{"formula": "rhombohedral GaInSe2", "sg": "R3m, rhombohedral", "case": "two-dimensional crystal, number of layers: 1", "xc": "r2SCAN+SOC", "remark": "doubtful: it includes the strain energy of another functional's geometry", "cleavage energy [J m⁻²]": 0.03}
{"formula": "monoclinic MoS2TaTe2", "sg": "Cm, monoclinic", "case": "two-dimensional crystal, number of layers: 1", "xc": "PBE+D3(BJ)", "cleavage energy [J m⁻²]": 0.57}